First-principles data

## Pb2 S3 Sn1 (P-3m1, #164)
PET-OMAD-S (machine-learned potential) results
arithmetic mean of the Voigt and Reuss shear moduli: 25.35 GPa
Young's modulus (Voigt–Reuss–Hill average): 65.58 GPa
stiffness matrix element C11: 86.52 GPa
stiffness matrix element C12: 27.68 GPa
stiffness matrix element C13: 44.59 GPa
stiffness matrix element C33: 68.99 GPa